Computed values

compound, space group, theory, nearest-neighbour S–O distance [angstrom], nearest-neighbour V–O distance [angstrom]
vanadium(IV) sulfate, "P1, no. 1", r2SCAN+U, 1.41, 1.83